Simulation summary

When Cd2MgHg2ZnS6 in Cm is calculated with GGA-PBEsol, the CBM effective mass is 0.11 m_e.
When KTlBa2Br6 in R3 is calculated with r²SCAN, the CBM effective mass is 1.24 m_e.
When NaScS₂O₈ in P3̄m1, trigonal is calculated with DFT-LDA, the CBM effective mass is 1.10 m_e.
We ran SCAN+rVV10 on CsZnSbBr₄Cl₂ in C2, monoclinic (remark: doubtful) and found that its CBM effective mass is 1.29 m_e.
We ran mBEEF on LiBaSeH in P4/nmm, tetragonal and found that its CBM effective mass is 0.44 m_e.
When RbScC₂S₅O in P1, triclinic is calculated with r²SCAN (remark: doubtful), the CBM effective mass is 1.38 m_e.
When Cs₂ZnSn intermetallic in Cmcm, orthorhombic is calculated with GGA-PBEsol, the CBM effective mass is 0.58 m_e.
We ran TASK on Ba4TeSe3 in R-3m and found that its CBM effective mass is 0.43 m_e.